- GeSi4C4Sn (space group I-4), neutral silicon-site vacancy, 40-atom supercell, elemental reference states: HSE06 hybrid DFT formation energy E_f 3.9 eV